Calculated properties

When the reaction Hf* + 4 Cl* + 4 HCOOH(g) → Hf vacancy + Hf(HCOO)4(g) + 4 HCl(g) at a top Hf atom (originally bonded to 4 O and 3 Cl) on surface-chlorinated monoclinic HfO₂(1̄11) (Cl coverage: 9.2 atoms/nm²) (cell area 1.31 nm²) is calculated with ωB97M-V//r²SCAN+rVV10 (remark: r2SCAN+rVV10 missed its lab check on which materials etch; includes the strain of a crowded layer; may include a rearrangement of the surface), the net reaction energy per atom removed is 1.50 eV.

We ran rev-vdW-DF2//r²SCAN+rVV10 on the reaction In* + 3 HCl(g) + DME(g) → In vacancy holding 3 H + InCl3(DME)(g) (DME = 1,2-dimethoxyethane) at a top In atom (originally bonded to 5 O) on clean In₂O₃(111) slab with the bixbyite structure (cell area 1.78 nm²) (remark: not checked against measurements; the last uptake includes an O atom's return to its site) and found that its net reaction energy per atom removed is -2.34 eV.

We ran RPBE//r²SCAN+rVV10 on the reaction Al* + 3 Hdmae(g) → Al vacancy holding 3 H + Al(dmae)3(g) (dmae = 2-dimethylaminoethoxide) at a top Al atom (originally bonded to 3 O) on α-Al₂O₃ (0001), clean surface (cell area 1.37 nm²) (remark: r2SCAN+rVV10 missed its lab check on which materials etch) and found that its net reaction energy per atom removed is -0.90 eV.

When the reaction Y* + 3 F* + 3 SiCl4(g) → Y vacancy + YCl3(g) + 3 SiFCl3(g) at a top Y atom (originally bonded to 3 O and 3 F) on fluorinated Y₂O₃(111) surface of the bixbyite phase at a F coverage of 3.1 nm⁻² (cell area 1.94 nm²) is calculated with HSE06-D3(BJ)//r²SCAN+rVV10 (remark: r2SCAN+rVV10 missed its lab check on which materials etch), the net reaction energy per atom removed is 7.18 eV.

We ran r²SCAN+rVV10 on the etch reaction ZrF4(s) + 3 NH3(g) → ZrF(NH2)3(g) + 3 HF(g) of ZrF₄(s) (C2/c) and found that its net reaction energy per atom removed is 6.47 eV.

When the reaction Hf* + 4 F* + 4 SiH4(g) → Hf vacancy + HfH4(g) + 4 SiH3F(g) at a top Hf atom (originally bonded to 6 F) on HfF₄(100) surface (cell area 1.52 nm²) is calculated with HSE06-D3(BJ)//r²SCAN+rVV10 (remark: r2SCAN+rVV10 missed its lab check on which materials etch), the net reaction energy per atom removed is 8.04 eV.

We ran RPBE//r²SCAN+rVV10 on the reaction Zr* + 4 F* + H(Me2amd)(g) → Zr vacancy + ZrF3(Me2amd)(g) + HF(g) (Me2amd = N,N'-dimethylacetamidinate) at a top Zr atom (originally bonded to already come out onto the surface, 6.4 Å from its site, and has 6 F) on m-ZrO₂(1̄11) fluorinated to 18.0 F per nm² (rebuilt surface, 1.33 nm² simulation cell) (remark: r2SCAN+rVV10 missed its lab check on which materials etch; the surface has many rebuilt forms, and lower ones may exist; the surface is metastable, as it has a lower form) and found that its net reaction energy per atom removed is 1.46 eV.

We ran rev-vdW-DF2//r²SCAN+rVV10 on the etch reaction MgCl2(s) + 2 HNMe2(g) → Mg(NMe2)2(g) + 2 HCl(g) of MgCl₂(s) (R-3m) (remark: only r2SCAN+rVV10 has a lab check's verdict) and found that its net reaction energy per atom removed is 5.50 eV.

When the reaction Hf* + 4 F* + 2 CH3COOH(g) → Hf vacancy + HfF2(CH3COO)2(g) + 2 HF(g) at a top Hf atom (originally bonded to 6 F) on HfF4(100) (1.52 nm² cell) is calculated with ωB97M-V//r²SCAN+rVV10 (remark: r2SCAN+rVV10 missed its lab check on which materials etch), the net reaction energy per atom removed is 3.69 eV.

We ran HSE06-D3(BJ)//r²SCAN+rVV10 on the etch reaction BaF2(s) + 2 Hacac(g) → Ba(acac)2(g) + 2 HF(g) of BaF₂(s) (Fm-3m) (remark: only r2SCAN+rVV10 has a lab check's verdict) and found that its net reaction energy per atom removed is 3.45 eV.

When the etch reaction AlF3(s) + 3 C2H6(g) → Al(C2H5)3(g) + 3 HF(g) of AlF₃(s) (R-3c) is calculated with rev-vdW-DF2//r²SCAN+rVV10 (remark: only r2SCAN+rVV10 has a lab check's verdict), the net reaction energy per atom removed is 8.82 eV.

We ran HSE06-D3(BJ)//r²SCAN+rVV10 on the reaction Zr* + 4 F* + 2 Hacac(g) → Zr vacancy + ZrF2(acac)2(g) + 2 HF(g) at a top Zr atom (originally bonded to already come out onto the surface, 6.4 Å from its site, and has 6 F) on m-ZrO₂(1̄11) fluorinated to 18.0 F per nm² (rebuilt surface, 1.33 nm² simulation cell) (remark: r2SCAN+rVV10 missed its lab check on which materials etch; the surface has many rebuilt forms, and lower ones may exist; the surface is metastable, as it has a lower form) and found that its net reaction energy per atom removed is 2.03 eV.

We ran rev-vdW-DF2//r²SCAN+rVV10 on the etch reaction 1/2 Ga2O3(s) + 3 HCl(g) + 2 pyridine(g) → GaCl3(py)2(g) + 1.5 H2O(g) (py = pyridine) of Ga₂O₃(s) (C2/m) (remark: only r2SCAN+rVV10 has a lab check's verdict) and found that its net reaction energy per atom removed is -2.11 eV.

When the reaction Sc* + 3 F* + CO(g) → Sc vacancy + ScF3(CO)(g) at a top Sc atom (originally bonded to 5 F) on ScF3(100) at its fivefold site (1.62 nm² cell) is calculated with r²SCAN+rVV10 (remark: not checked against measurements; the vacancy's form may be peculiar to r2SCAN+rVV10), the net reaction energy per atom removed is 4.79 eV.

When the etch reaction LaF3(s) + PMe3(g) → LaF3(PMe3)(g) of bulk LaF3 (P-3c1) is calculated with r²SCAN+rVV10, the net reaction energy per atom removed is 3.68 eV.

We ran rev-vdW-DF2//r²SCAN+rVV10 on the reaction Ni* + 2 Cl* + C2H6(g) → Ni vacancy + NiCl(C2H5)(g) + HCl(g) at a top Ni atom (originally bonded to 5 Cl) on NiCl₂(101̄4) surface (cell area 1.44 nm²) (remark: r2SCAN+rVV10 missed its lab check on which materials etch; another spin state is close in energy; its electronic state is in doubt) and found that its net reaction energy per atom removed is 3.82 eV.

When the reaction Co* + 2 Cl* + NMe3(g) → Co vacancy + CoCl2(NMe3)(g) at a top Co atom (originally bonded to 5 Cl) on CoCl₂(101̄4) surface (cell area 1.49 nm²) is calculated with HSE06-D3(BJ)//r²SCAN+rVV10 (remark: not checked against measurements), the net reaction energy per atom removed is 1.69 eV.

We ran RPBE//r²SCAN+rVV10 on the reaction Sn* + 4 F* + 2 SiCl4(g) → Sn vacancy + SnF2Cl2(g) + 2 SiFCl3(g) at a top Sn atom (originally bonded to 6 F) on SnF₄(001) surface (cell area 1.65 nm²) (remark: r2SCAN+rVV10 missed its lab check on which materials etch) and found that its net reaction energy per atom removed is -0.20 eV.

We ran RPBE//r²SCAN+rVV10 on the reaction Ga* + 3 F* + H(Me2amd)(g) → Ga vacancy + GaF2(Me2amd)(g) + HF(g) (Me2amd = N,N'-dimethylacetamidinate) at a top Ga atom (originally bonded to 5 F) on GaF3(01-12) at its fivefold site (2.01 nm² cell) (remark: r2SCAN+rVV10 missed its lab check on which materials etch) and found that its net reaction energy per atom removed is 1.77 eV.

We ran RPBE//r²SCAN+rVV10 on the reaction Y* + 3 F* + Si(CH3)3(OCH3)(g) → Y vacancy + YF2(OCH3)(g) + SiF(CH3)3(g) at a top Y atom (originally bonded to 8 F) on YF₃(010) surface (cell area 1.66 nm²) (remark: r2SCAN+rVV10 missed its lab check on which materials etch) and found that its net reaction energy per atom removed is 3.49 eV.

We ran ωB97M-V//r²SCAN+rVV10 on the etch reaction ZnCl2(s) + TMEDA(g) → ZnCl2(TMEDA)(g) (TMEDA = tetramethylethylenediamine) of ZnCl₂(s) (Pna21) (remark: only r2SCAN+rVV10 has a lab check's verdict) and found that its net reaction energy per atom removed is -0.37 eV.

We ran rev-vdW-DF2//r²SCAN+rVV10 on the reaction Zn* + 2 F* + 2 Sn(acac)2(g) → Zn vacancy + Zn(acac)2(g) + 2 SnF(acac)(g) at a top Zn atom (originally bonded to 4 F and 1 O) on fluorinated w-ZnO(101̄0) (11.9 F/nm²) (cell area 1.34 nm²) (remark: r2SCAN+rVV10 missed its lab check on which materials etch; the surface is metastable, as it has a lower form) and found that its net reaction energy per atom removed is 0.90 eV.